Computed values

According to PBEsol, HfTaSi₂ (Immm) has an E_f of -0.42 eV atom⁻¹.

According to PBE, Ce3Ga (Pm-3m) (on the lattice of Ce3Al) has a density of electronic states g(E) within roughly 0.2 eV on either side of the Fermi level of 2.874 states/eV per atom, an average Fermi velocity of 1.488 10⁵ m/s, a spin polarization near the Fermi level of 22.41 % and a highest spin magnetic moment among all atomic sites of 0.394 μ_B.